DFT results

According to GGA-PBEsol, orthorhombic MnCoP (#62) ((100) in-plane biaxial strain of -0.5%) has a DOS near EF (about ±0.4 eV) of 0.531 states/eV per atom, a degree of spin polarisation around EF of -13.45 %, a largest atomic spin magnetic moment of 2.471 μB, an E_strained − E_unstrained of 0.713 meV atom⁻¹ and an average in-plane stress (tensile positive) of -2.164 GPa.

At the GGA-PBE level, cubic manganese diselenide (#205) (remark: not the ground state) shows a DOS near EF (about ±0.4 eV) of 0.644 states/eV per atom, a degree of spin polarisation around EF of -84.96 % and a largest atomic spin magnetic moment of 1.161 μB. Measurements on MnSe2 (pyrite, Pa-3) find an ordered moment of 5 μB (for Mn).

At the WC level, monoclinic HfTi2VSi8 (#6) shows a DOS near EF (about ±0.4 eV) of 0.416 states/eV per atom.

According to r²SCAN, Sn4SiGeP8 (Pm) has a DOS near EF (about ±0.4 eV) of 0.138 states/eV per atom.

At the BLYP level, trigonal CSi2 (#156) shows a DOS near EF (about ±0.4 eV) of 0.300 states/eV per atom.

At the r2SCAN+rVV10 level, Bi7AsSe4 (P3m1) (+1.5% shear strain between [1-100] and [0001]) shows a DOS near EF (about ±0.4 eV) of 0.365 states/eV per atom.

According to PBE+D3(BJ), trigonal ZrMo2ReS8 (#156) ((0001) in-plane biaxial strain of +1.2%) (remark: doubtful) has a DOS near EF (about ±0.4 eV) of 0.280 states/eV per atom.

According to GGA-PBE, trigonal Ge2C (#156) has a DOS near EF (about ±0.4 eV) of 0.279 states/eV per atom.

According to r²SCAN, monoclinic Ga4Al2Sb2PN3 (#6) has a DOS near EF (about ±0.4 eV) of 0.206 states/eV per atom.

According to DFT-LDA, hexagonal AlBP2 (#187) (P = 1.5 GPa) has a DOS near EF (about ±0.4 eV) of 0.292 states/eV per atom.

At the GGA-PBE level, monoclinic PbSi5C5Sn (#6) shows a DOS near EF (about ±0.4 eV) of 0.183 states/eV per atom.

At the r2SCAN+rVV10 level, hexagonal ordered VW0.5Mo0.5S4 (#187) shows a DOS near EF (about ±0.4 eV) of 0.157 states/eV per atom, a degree of spin polarisation around EF of -36.59 % and a largest atomic spin magnetic moment of 0.995 μB.